First-principles data

compound; case; theory; remark; result
bare W(110); "reaction [C8H17S]* + Mo(CO)6 → [C8H17S]Mo(CO)5* + CO at a full inhibitor layer of 1-octanethiol (bound by OctSH → C8H17S* + ½ H2; 6.1 per nm²), 1.48 nm² cell, gas at 10 Pa"; transition-state theory on rev-vdW-DF2//r²SCAN+rVV10; "not checked against measurements; from a constrained structure, not a true saddle; the final products' energy is unknown; with estimated vibrations"; "common logarithm of the net per-site reaction rate in s⁻¹ at 150 °C, competition from other reactions ignored -57.5; common logarithm of the net per-site reaction rate in s⁻¹ at 250 °C, competition from other reactions ignored -47.0; common logarithm of the net per-site reaction rate in s⁻¹ at 350 °C, competition from other reactions ignored -39.8"
bare TiN(100) surface; "reaction C2H5S2* → C2H4S + S* + H* at a full inhibitor layer of 1,2-ethanedithiol (bound by ethanedithiol → C2H5S2* + ½ H2; 3.4 per nm²), A = 1.78 nm² per cell"; transition-state theory on optB88-vdW//r²SCAN+rVV10; "r2SCAN+rVV10 missed its lab check on layers' densities and losses; faster ways of decomposing weren't searched; with estimated vibrations"; "common logarithm of the net per-site reaction rate in s⁻¹ at 150 °C, competition from other reactions ignored -12.8; common logarithm of the net per-site reaction rate in s⁻¹ at 250 °C, competition from other reactions ignored -7.3; common logarithm of the net per-site reaction rate in s⁻¹ at 350 °C, competition from other reactions ignored -3.6; common logarithm of the net per-site reaction rate in s⁻¹ at 450 °C, competition from other reactions ignored -1.0"
a-Si3N4 with 4.3 NH2/nm² and 4.3 NH/nm²; "reaction C4H7O2* + H2O → nPrCOOH + OH* at a full inhibitor layer of butanoic acid (bound by nPrCOOH + NH2* → C4H7O2* + NH3; 4.3 per nm²), A = 1.16 nm² per cell"; rev-vdW-DF2//r²SCAN+rVV10; "r2SCAN+rVV10 missed its lab check on layers' densities and losses; a higher saddle may lie on the way; a lower path may exist; an unconfirmed saddle; its edge-sharing tetrahedra may be unusually reactive; one patch of a glass that a learned potential made; the slab has a lower form"; "activation barrier from the adsorbed state 0.86 eV; ΔE‡ relative to the separated reactants 0.26 eV"
bare (111) face of platinum; "MoO2Cl2 adsorbed on a full inhibitor layer of pyridine (bound by pyridine → C5H4N* + ½ H2; 4.2 per nm²), less one molecule per cell,, A = 1.67 nm² per cell"; r²SCAN+rVV10; not checked against measurements; adsorption energy of the intact molecule, negative when bound -1.69 eV
OH-terminated amorphous HfO2 (6.7 OH nm⁻²); "reaction [C2H5O]* + Hf(MeCp)2Me(OMe) → Me* + [C2H5O]Hf(MeCp)2(OMe) (Hf(MeCp)2Me(OMe) = methoxo(methyl)bis(methylcyclopentadienyl)hafnium) at a full inhibitor layer of ethanol (bound by EtOH + OH* → C2H5O* + H2O; 5.9 per nm²), A = 1.19 nm² per cell"; r²SCAN+rVV10; "not checked against measurements; one patch of a glass that a learned potential made"; "ΔE, separated reactants → adsorbed products 0.02 eV; E(separated products) − E(separated reactants) 0.66 eV"
amorphous SiO2 with 4.1 OH per nm², carrying the product of O-H* + Mo(MeCp)(CO)2(NO) → O-Mo(CO)2(NO)* + MeCpH; reaction Mo(CO)2(NO)* + H2 → Mo(CO)(NO)(H2)* + CO, 1.45 nm² supercell, gas pressure 10 Pa; transition-state theory on r²SCAN+rVV10; "not checked against measurements; one patch of a glass that a learned potential made; the saddle may be that of another motion; the slab has a lower form"; "common logarithm of the net per-site reaction rate in s⁻¹ at 150 °C, competition from other reactions ignored -13.1; common logarithm of the net per-site reaction rate in s⁻¹ at 250 °C, competition from other reactions ignored -9.9; common logarithm of the net per-site reaction rate in s⁻¹ at 350 °C, competition from other reactions ignored -7.8; common logarithm of the net per-site reaction rate in s⁻¹ at 450 °C, competition from other reactions ignored -6.3"
non-crystalline Ta2O5 with 4.7 OH groups per square nanometre and Mo(=NtBu)2(NMe2) grafted onto O by dimethylamine elimination between Mo(=NtBu)2(NMe2)2 and a surface O-H group; H2 adsorbed, 1.27 nm² supercell, gas pressure 10 Pa; transition-state theory on r²SCAN+rVV10; "not checked against measurements; one patch of a glass that a learned potential made; the reference surface relaxed to a lower form; the slab has a lower form"; log10 of the equilibrium fractional coverage by the intact molecule at 250 °C, ignoring reactions -7.8
bare Ru(0001); reaction imidazole → C3H3N2* + H* (by C-H scission), 1.01 nm² cell; r²SCAN+rVV10; -; "q_Bader of the reacting C atom at the transition state 0.14 e; q_Bader of the reacting H atom at the transition state -0.02 e"
bare (111) face of copper; "reaction [C2H3O2]* + HfCp2Me2 → Me* + [C2H3O2]Hf(C5H5)2Me* (HfCp2Me2 = bis(cyclopentadienyl)dimethylhafnium) at a full inhibitor layer of acetic acid (bound by AcOH → C2H3O2* + ½ H2; 6.7 per nm²), less one molecule per cell,, A = 1.48 nm² per cell"; rev-vdW-DF2//r²SCAN+rVV10; "not checked against measurements; from a constrained structure, not a true saddle"; "ΔE‡ relative to the separated reactants 0.32 eV; activation barrier from the adsorbed state 0.79 eV"
OH-terminated amorphous TiO2 (4.1 OH per nm²) carrying O-Ru(C5H5)(CO)2* formed via O-H* + RuCpEt(CO)2 → O-Ru(C5H5)(CO)2* + C2H6; reaction Ru(C5H5)(CO)2* + H2 → RuH(C5H5)(CO)2* + H* (with that H on an atom that held the fragment), A = 1.46 nm² per cell; ωB97M-V//r²SCAN+rVV10; "not checked against measurements; a product has no bond to the surface, and might desorb; one patch of a glass that a learned potential made; other bonds change too"; ΔE, separated reactants → adsorbed products -0.68 eV
Si(100)-(2×1) with two Cl per dimer, one on each dimer atom; "reaction Hf(MeCp)2Me(OMe) → HfC13H17O(Cl)* + CH3* (in which the surface's Si-Cl bond parts, with what it took from the surface in brackets; Hf(MeCp)2Me(OMe) = methoxo(methyl)bis(methylcyclopentadienyl)hafnium), 1.18 nm² supercell, gas pressure 10 Pa"; transition-state theory on rev-vdW-DF2//r²SCAN+rVV10; "this method missed its lab check on sticking probabilities; a product has no bond to the surface, and might desorb; with estimated vibrations"; "common logarithm of the net per-site reaction rate in s⁻¹ at 150 °C, competition from other reactions ignored -17.1; common logarithm of the net per-site reaction rate in s⁻¹ at 250 °C, competition from other reactions ignored -14.4; common logarithm of the net per-site reaction rate in s⁻¹ at 350 °C, competition from other reactions ignored -12.5; common logarithm of the net per-site reaction rate in s⁻¹ at 450 °C, competition from other reactions ignored -11.1"
amorphous MoO3 with 4.1 × 10¹⁴ OH/cm² (model of Mo native oxide); "H2 adsorbed on a full inhibitor layer of butanethiol (bound by BuSH + OH* → C4H9S* + H2O; 4.1 per nm²), A = 1.46 nm² per cell"; r²SCAN+rVV10; one patch of a glass that a learned potential made; "shortest distance from the molecule's H to the surface's S 3.11 Å; adsorbate net charge from Bader analysis 0.00 e"
bare cubic TaN(100), distorted; "MoO2Cl2 adsorbed on a full inhibitor layer of bis(dimethylamino)dimethylsilane (bound by SiMe2(NMe2)2 → SiC4H12N* + C2H6N*; 1.3 per nm²), less one molecule per cell,, 1.54 nm² cell"; rev-vdW-DF2//r²SCAN+rVV10; "not checked against measurements; its electronic state is in doubt; the ideal slab's distortion is peculiar to this cell"; adsorption energy of the intact molecule, negative when bound -5.96 eV
bare (110) face of molybdenum; "reaction Mo(CO)6 → Mo(CO)5* + CO* at a full inhibitor layer of hexafluoroacetylacetone (enol) (bound by Hhfac → C5HO2F6* + ½ H2; 2.6 per nm²), less one molecule per cell,, 1.54 nm² supercell, gas pressure 10 Pa"; transition-state theory on optB88-vdW//r²SCAN+rVV10; "not checked against measurements; from a constrained structure, not a true saddle; the top may be a constrained point on the way into the layer; with estimated vibrations"; "common logarithm of the net per-site reaction rate in s⁻¹ at 250 °C, competition from other reactions ignored 2.5; common logarithm of the net per-site reaction rate in s⁻¹ at 350 °C, competition from other reactions ignored 1.6"
AlN(0001), with NH2 on three in four of the top Al atoms and NH3 on the rest, carrying the product of RuCpEt(CO)2 → Ru(C5H5)Et(CO)* + CO; reaction Ru(C5H5)Et(CO)* + H2 → Ru(C5H5)Et(CO)(H2) (which leaves the surface, with the co-reactant's H-H bond parted), A = 1.00 nm² per cell; ωB97M-V//r²SCAN+rVV10; "not checked against measurements; the polar slab has an unscreened field; the precursor's own reaction is doubtful"; "activation barrier from the adsorbed state 0.70 eV; ΔE‡ relative to the separated reactants 0.60 eV; ΔE, separated reactants → adsorbed products -0.38 eV; E(separated products) − E(separated reactants) 0.21 eV; energy of desorption of the volatile product 0.59 eV"
bare Ru(0001) versus hydroxylated rutile SnO2(110), with 4.7 terminal OH and 4.7 bridging OH per nm²; initial uptake of RuO4 with no inhibitor, precursor supplied at 10 Pa; transition-state theory on optB88-vdW//r²SCAN+rVV10 (no better than guessing on published processes); "r2SCAN+rVV10 missed its lab check on sticking probabilities; first steps on ideal surfaces, not a film's selectivity; the limits are for a further step that takes 1 s or no time; this approach missed its lab check on selectivity; uptake on Ru(0001) may be too high"; "lower limit of log10 r_uptake(Ru(0001)) − log10 r_uptake(SnO2) at 150 °C 12.3; lower limit of log10 r_uptake(Ru(0001)) − log10 r_uptake(SnO2) at 250 °C 10.8; lower limit of log10 r_uptake(Ru(0001)) − log10 r_uptake(SnO2) at 350 °C 9.8; upper end of the range of log10(rate on Ru(0001) / rate on SnO2) for uptake at 150 °C 24.9; upper end of the range of log10(rate on Ru(0001) / rate on SnO2) for uptake at 250 °C 23.4; upper end of the range of log10(rate on Ru(0001) / rate on SnO2) for uptake at 350 °C 22.3"
amorphous Al2O3 with 7.2 OH per nm² after the reaction O-H* + CoCp2 → O-Co(C5H5)* + CpH; H2 adsorbed, A = 1.11 nm² per cell; ωB97M-V//r²SCAN+rVV10; "not checked against measurements; includes a rearrangement of the surface; its electronic state is in doubt; one patch of a glass that a learned potential made; the precursor's own reaction is doubtful; the slab has a lower form"; adsorption energy of the intact molecule, negative when bound 0.02 eV
wurtzite-phase ZnO(0001) hydroxylated to a coverage of 5.6 bridge-bonded OH per nm²; "reaction O-[C3H9Si]* + Hf(NMe2)4 → O-Hf(NMe2)3* + [C3H9Si]NMe2 (Hf(NMe2)4 = tetrakis(dimethylamido)hafnium) at a full inhibitor layer of (dimethylamino)trimethylsilane (bound by SiMe3(NMe2) + H* → SiC3H9* + C2H7N; 2.8 per nm²), A = 1.44 nm² per cell"; HSE06-D3(BJ)//r²SCAN+rVV10; "not checked against measurements; a higher saddle may lie on the way; from a constrained structure, not a true saddle; the polar slab has an unscreened field"; "ΔE‡ relative to the separated reactants 2.51 eV; activation barrier from the adsorbed state 3.12 eV"
native oxide of Co metal (wurtzite CoO(0001) model, 5.7 bridging OH groups per nm²); "reaction [C2H5O]* + Hf(NMe2)4 → NMe2* + [C2H5O]Hf(NMe2)3 (Hf(NMe2)4 = tetrakis(dimethylamido)hafnium) at a full inhibitor layer of ethanol (bound by EtOH + OH* → C2H5O* + H2O; 5.7 per nm²), 1.40 nm² supercell, gas pressure 10 Pa"; transition-state theory on rev-vdW-DF2//r²SCAN+rVV10; "not checked against measurements; an unconfirmed saddle; other bonds change too; this method nearly closes the oxide's gap; with estimated vibrations"; log10(k_−1/s⁻¹) for the reverse step at 250 °C -7.6
disordered RuO2 layer on Ru(0001), with 3.8 OH per nm² (a model of ruthenium's native oxide); "reaction O-H* + Ru(EtCp)2 → O-Ru(EtCp)* + EtCpH (Ru(EtCp)2 = bis(ethylcyclopentadienyl)ruthenium) at a full inhibitor layer of acetylacetone (enol) (bound by Hacac + OH* → C5H7O2* + H2O; 2.5 per nm²), 1.57 nm² cell"; r²SCAN+rVV10; one patch of a glass that a learned potential made; "q_Bader of the reacting O atom at the transition state -0.96 e; q_Bader of the reacting H atom at the transition state 0.36 e; q_Bader of the reacting Ru atom at the transition state 0.86 e; q_Bader of the reacting C atom at the transition state -0.14 e"
Si0.5Ge0.5(100)-(2×1), with one Cl on each dimer atom; reaction SiCl4 → SiCl3* + Cl* (opening one of the surface's Si-Ge bonds), 1.22 nm² cell, gas at 10 Pa; transition-state theory on HSE06-D3(BJ)//r²SCAN+rVV10; "r2SCAN+rVV10 missed its lab check on sticking probabilities; one random arrangement of the alloy"; "Arrhenius activation energy of the reaction from the adsorbed state at 250 °C 3.10 eV; log10[k(250 °C)/s⁻¹] for the adsorbed precursor state reacting -17.7; log10(k_−1/s⁻¹) for the reverse step at 250 °C -1.6; log10 of the forward turnover frequency in s⁻¹ at 250 °C, neglecting the reverse reaction -26.7"
bare β-Mo2N(001); reaction Hf(NMe2)4 → Hf(NMe2)3* + NMe2* (Hf(NMe2)4 = tetrakis(dimethylamido)hafnium), A = 1.44 nm² per cell; optB88-vdW//r²SCAN+rVV10; "not checked against measurements; its electronic state is in doubt; r2SCAN+rVV10's magnetism here may be an artefact; the slab has a lower form"; ΔE, separated reactants → adsorbed products -3.12 eV
bare (0001) face of cobalt; reaction Hf(MeCp)2Me2 → Hf(MeCp)Me2* + MeCp* (Hf(MeCp)2Me2 = dimethylbis(methylcyclopentadienyl)hafnium), A = 1.47 nm² per cell; rev-vdW-DF2//r²SCAN+rVV10; not checked against measurements; ΔE, separated reactants → adsorbed products -2.16 eV